Crystal & System & Method & Remark & Result \\
\hline
e + PH(SiH3) → SiH3 + PH+ + 2e (dissociative ionization, gas phase) & - & B2GP-PLYP-D3(BJ)//ωB97X-D3(BJ) & not checked against measurements & thermochemical threshold Eth(0 K) 12.84 eV \\
amorphous InGaZnO4 (cooled at 3 K/ps) & O atom (bonded to 2 In and 1 Ga; 3.17 Å from the defect) at interstitial H (charge +1; as a hydroxyl; nearest metals Ga at 2.5 Å, Ga at 2.5 Å, In at 2.7 Å, In at 2.7 Å and In at 3.0 Å) & DFT (r2SCAN) & not checked against measurements; a learned potential made the glass; without the cell's charged background, about 0.2 eV higher per unit of positive charge; with the core hole its sign may differ & initial-state O 1s binding energy relative to the average for oxygen in the defect-free film -0.67 eV; initial-state oxygen 1s core-electron binding energy minus that of the same atom without the defect -0.03 eV \\